Simulation summary

crystal  symmetry  system  theory  remark  result
tetragonal CsKNa$_2$Se$_2$  P4mm  -  optB88-vdW  -  hole conductivity effective mass (directional harmonic mean) 1.136 m_0
Ca1 Cl6 Mn1  C2  sheet, thickness 1 layer  HISS  -  hole conductivity effective mass (directional harmonic mean) 1.047 m_0; maximum local spin moment 3.369 μB
AlGa5Si6P6  Cm  -  PBEsol  -  hole conductivity effective mass (directional harmonic mean) 0.271 m_0; isotropic shear modulus μ (Hill approximation) 54.41 GPa; E$_{Hill}$ 135.0 GPa; ω$_{max}$(Γ) of the simulation cell 500.8 cm^-1; mixing energy relative to AlSiP and GaSiP in the R3m structure -2.128 meV atom⁻¹; Poisson's ratio (Hill) 0.241
monoclinic PdGeSe$_3$  C2/m  -  SCAN  -  hole conductivity effective mass (directional harmonic mean) 1.140 m_0; median optical transition energy 3.493 eV
Rb2PdBr4Cl2  I4/mmm  -  sX-LDA  doubtful  hole conductivity effective mass (directional harmonic mean) 1.234 m_0
MgCd4S3Te2  I-4m2  -  PBEsol  doubtful  hole conductivity effective mass (directional harmonic mean) 0.289 m_0
MgBeSe2  Cm  -  r2SCAN  -  hole conductivity effective mass (directional harmonic mean) 0.518 m_0
monoclinic CdAt$_2$  C2/m  -  rVV10  doubtful  hole conductivity effective mass (directional harmonic mean) 0.728 m_0